Calculated properties

r²SCAN predicts that fcc Ir Σ9 (114)[1-10] symmetrical tilt grain boundary with Mg impurity (substituting for Ir 1.8 Å from the boundary plane, one solute atom per 1.25 nm²) (remark: this method missed its lab check) has a segregation energy from a substitutional site in bulk Ir (negative if bound) of -0.23 eV.